Calculated properties

Calculations on Re substituting for Ta in Ta₄N₅ (space group I4/m) with optB86b-vdW on r2SCAN geometries (remark: not checked against measurements) yield a Re impurity formation energy, referenced to bulk Re and bulk Ta of 3.38 eV. With DFT (LDA), we obtain for zinc-blende-type AlN alloyed with In and Lu at cation fractions of 4.17% and 4.17%, respectively (zero external stress, random alloy modelled by one Al₄₄In₂Lu₂N₄₈ SQS) (remark: not checked against measurements) an E − Ewz of 46.4 meV per formula unit. Calculations on NiCl₂ adsorbed on Si-terminated NiSi₂(111) precovered with 8.7 Cl per nm² (surface cell area 1.15 nm²) with r2SCAN+rVV10//rev-vdW-DF2 (remark: the same calculation in rev-vdW-DF2 missed its lab check on clean surfaces; the surface itself rearranges) yield a binding energy to the surface (negative if bound) of -0.39 eV. Calculations on gaseous YCl2(NMe2) (name: dichloro(dimethylamido)yttrium) with binary-encounter-Bethe (BEB) theory on Hartree-Fock orbitals with an ωB97M-V threshold (remark: not checked against measurements) yield a maximum of the total ionization cross section σ_ion(E) for electron collisions of 18.0 Å² and a peak position of the electron-impact ionization cross section of 72 eV. Calculations on the elementary step CH₂C(O)CHC(CH₂)O* → CH₂C(O)CHC(CH)O* + H* at the Al/Ru-terminated (110) surface of RuAl with harmonic transition-state theory on r2SCAN+rVV10//rev-vdW-DF2 (remark: the same calculation in rev-vdW-DF2 missed its lab check on barriers; the slab's lower magnetic state isn't used) yield a log10 of the forward rate coefficient in s⁻¹ at 200 °C of 12.2, a log10 of the forward rate coefficient in s⁻¹ at 300 °C of 12.4, a log10 of the forward rate coefficient in s⁻¹ at 400 °C of 12.5 and a lg(k_rev/s⁻¹) at 300 °C, site-normalised, unit coverages of 8.1. With ωB97M-V/SMD//B3LYP-D4, we obtain for the reaction of the HF₂⁻ anion with SiH(GeH₃)₂–OH (model compound for SiGe) that cleaves the Si–O linkage in water (3 additional explicit water molecules, 1 M etchant, associative mechanism) (remark: this method missed its lab check) a Gibbs energy change ΔG for forming the prereaction complex from the separated reactants at 25 °C of 19.8 kJ/mol, an activation free energy from the separated reactants to the first transition state (Si–F bond formation) at 25 °C of 52.2 kJ/mol, a relative Gibbs energy of the intermediate adduct (25 °C, separated reactants taken as zero) of 32.7 kJ/mol, a free energy of the second transition state (Si–O bond breaking and 2 hydrogen transfers) with respect to the isolated reactants at 25 °C of 46.9 kJ/mol and a free energy of the product complex with respect to the isolated reactants at 25 °C of -4.6 kJ/mol. Calculations on one NH₃ molecule on free-standing monolayer h-BN with a 13-atom hole (the three rings about one B) whose 9 rim atoms each carry one H with r2SCAN+rVV10 (remark: r2SCAN+rVV10 missed its lab check on the few such cases measured; only a gas that has settled in a well meets a barrier) yield a ΔE (free gas → permeation TS) of -0.285 eV. Calculations on W on Hf's site next to a vacancy of O in monoclinic HfO2 (space group P21/c) (on the O site with 4 Hf neighbours at a mean 2.20 Å, net spin 2 μB at charge 0 and 3 μB at charge -1, in a metastable form at charge -1) with DD-r2SCAN (remark: such barriers missed their lab check, and real ones can be far lower) yield a ΔEb for e⁻ capture (Marcus), initial charge state 0 of 0.00 eV. With r2SCAN+rVV10, we obtain for polar orthorhombic (Pca21) HfO₂ with Y on 6.25% of the cation sites and Ta on 6.25% of the cation sites ((001)-oriented film at 0% epitaxial strain, biaxial, one Hf₂₈Y₂Ta₂O₆₄ special quasirandom structure, uniform switching through the Pbcm phase, oxygen ions passing through the cation planes) a transition-state cell volume normalized per cation site of 32.55 Å^3 and a calculated E_gap (at the transition state) of 4.27 eV. Calculations on polar orthorhombic (Pca21) ZrO2 with Ba on 6.25% of the cation sites and Nb on 12.5% of the cation sites (stress-free, one quasi-random Zr26Nb4Ba2O64 cell, single domain, axis 1 the long one and 3 along the polarization as counted from fluorite) with DFT-PBEsol (remark: not checked against measurements) yield a piezoelectric strain coefficient d33 of -2.1 pm/V, a piezoelectric strain coefficient d31 of -5.4 pm/V, a piezoelectric strain coefficient d32 of -5.3 pm/V, a piezoelectric strain coefficient d15 of -4.8 pm/V, a piezoelectric strain coefficient d24 of 9.1 pm/V and a d33,f of a substrate-clamped film along the c axis of -5.43 pm/V. With harmonic transition-state theory on RPBE//rev-vdW-DF2, we obtain for the F-transfer step from adsorbed PtF₅ to the Pt(111) surface, PtF₅* → PtF₄* + F* a log10 of the forward rate coefficient in s⁻¹ at 200 °C of 6.8, a log10 of the forward rate coefficient in s⁻¹ at 300 °C of 7.9, a log10 of the forward rate coefficient in s⁻¹ at 400 °C of 8.7 and a lg(k_rev/s⁻¹) at 300 °C, site-normalised, unit coverages of 3.5. With RPBE, we obtain for Ti₂AlN (space group P6₃/mmc) (MAX-phase structure under uniaxial tensile stress along [21̄1̄0], lateral and shear stresses relaxed to zero) (remark: past the first instability in r2SCAN) a true tensile stress σ at ε = 20% of 28.4 GPa, a true tensile stress σ at ε = 22.5% of 29.7 GPa, a true tensile stress σ at ε = 25% of 30.4 GPa and a true tensile stress σ at ε = 27.5% of 29.5 GPa. Calculations on P42/nmc tetragonal ZrO₂, K on 6.25% of cation sites, compensating O vacancies on 4.69% of O sites (zero external stress, random alloy modelled by one Zr₃₀K₂O₆₁ SQS) with HSE06 on r2SCAN+rVV10 geometries (remark: not checked against measurements; a more distorted form of the stress-free polar phase is lower; the tetragonal cell is distorted, and is tetragonal only on average; nearer to cubic than to tetragonal) yield a top of the occupied states relative to that of the polar Pca2_1 phase, anion-aligned of 0.08 eV and a conduction band minimum relative to that of the polar Pca21 phase (aligned at the anions) of 0.28 eV. Calculations on an ordered monolayer of the amine C10H6F17N (R-NH2 → RNH2*, R = 1H,1H,2H,2H-perfluorodecyl) on unmodified ruthenium (0001) with rev-vdW-DF2 (remark: this kind of calculation missed its lab check) yield a coverage Γ of lowest E per molecule (tested at 2.27, 2.65 and 3.17) of 2.65 molecules/nm². With rev-vdW-DF2, we obtain for the reaction Si2H6* → SiH3SiH2* + H* on Si-terminated CoSi2(111) precovered with 2.7 Me-amd per nm² (1.49 nm² cell, Me-amd: N,N'-dimethylacetamidinate) (remark: this method missed its lab check on clean surfaces' barriers; the layer rearranges into a lower form than its reference; the layer rearranges into a higher form than its reference, and a lower one may exist; the layer has a lower arrangement that the search missed) a reverse barrier referenced to the products adsorbed separately of 1.21 eV. With DFT-HSE06, we obtain for P on Si's site next to P on Si's site in beta-Si3N4 (space group P63/m) (net spin 1 μB at charge -1 and 0 μB at charge -2) (remark: it has rearranged away from the named sites; one charge is never the lowest (negative U); such energies were too low in their lab check) a vertical optical emission energy, conduction band to defect, charge -1 before capture of 0.19 eV, a vertical defect-to-conduction-band transition energy, initial charge -2 of 2.82 eV, a vertical emission energy for recombination of a valence band hole with the defect in charge state -2 of 2.95 eV and a vertical photoionisation energy for hole release from charge state -1 of 5.57 eV. With PBE0-D3(BJ)//ωB97X-D3(BJ), we obtain for the gas-phase ligand exchange WH2(O)F2 + BH3 → WH3(O)F + BH2F (remark: not checked against measurements) a 298 K reaction enthalpy of -61.4 kJ/mol. Calculations on a recoiling P atom in indium monophosphide (space group F4̄3m) (E_recoil = 15.7 eV, single run, T = 0 K, N = 144 atoms, CN = 4 (In), PKA direction [-0.08 -1 -0.75], 33° off the PKA→In bond vector, impact parameter b = 0.7 Å to P 4.1 Å ahead) with r2SCAN molecular dynamics yield a PKA displacement magnitude Δr(t = 3.42 fs) of 0.34 angstrom, a PKA displacement magnitude Δr(t = 5.77 fs) of 0.56 angstrom, a PKA displacement magnitude Δr(t = 8.23 fs) of 0.78 angstrom, a PKA displacement magnitude Δr(t = 12.41 fs) of 1.10 angstrom, a PKA displacement magnitude Δr(t = 17.25 fs) of 1.40 angstrom and a PKA displacement magnitude Δr(t = 26.49 fs) of 1.93 angstrom. With dielectric-dependent range-separated hybrid r2SCAN, we obtain for Nb substituting for Mo next to Cl substituting for S in free-standing single-layer 2H-MoS₂ (remark: a charge is only barely stable) an equilibrium charge state at midgap of 0.00 e, a most positive stable charge state of 1 e and a lower limit of the stable charge-state range of -1 e. Calculations on one Bi adatom on a θ-TaN(0001) slab whose next N layer is wholly NH with rev-vdW-DF2 (remark: the same calculation in r2SCAN+rVV10 missed its lab check on barriers; it may desorb before it hops; it has partly or wholly broken a bond of the surface; an idealized termination) yield an Ed (hopping, easiest direction) of 1.204 eV. Calculations on Ag substituting for Al in rhodium aluminide (space group Pm3̄m) with PBEsol on r2SCAN geometries (remark: not checked against measurements) yield an Ag impurity formation energy, referenced to bulk Ag and bulk Al of 2.25 eV. Calculations on Li_i near the a-Al₂O₃/a-InGa₃Zn₂O₈ interface (0.6 Å into the amorphous Al2O3 from interface 2, bonded to 1 Al + 5 O at charge +1) with DFT-HSE06 (remark: one site in one model) yield a net spin magnetic moment in charge state +1 of 0.00 Bohr magnetons, a nearest-neighbour distance of the Li atom (Li–O), q = +1 of 1.842 angstrom and an intrinsic atomic orbital charge, Li atom, q = +1 of 0.83 e. Calculations on SiH₂Cl₂(a) → SiH₂Cl(a) + Cl(a) on Si-terminated NbSi₂(101̄2) predosed to a coverage of 16.9 Nb atoms/nm² (surface cell area 1.53 nm²) with harmonic transition-state theory on rev-vdW-DF2 (remark: this method missed its lab check on clean surfaces' barriers; the layer has a lower arrangement that the search missed; the surface itself rearranges; the layer is metastable; further bonds break past the saddle) yield a log10 of the reaction probability per incident gas molecule at 300 °C of 0.0. Calculations on Zn-substituted rutile TiO₂ with interstitial hydrogen (16-f.u. supercell, 1 Zn_Ti, 2 H_i) (lowest in energy of the arrangements tried, relaxed to σij = 0, P1̄ space group) with r2SCAN+rVV10 (remark: not checked against measurements; the rutile cell can't hold a distortion that may lower it) yield an effective number of neighbours coordinating zinc of 6, a Δr_max(Zn) from the ideal site of 0.00 angstrom, a Δr_max(O) from the ideal site of 0.28 angstrom, an average H bond length of 0.979 angstrom, a shortest H bond length of 0.979 angstrom and an effective number of neighbours coordinating hydrogen of 1.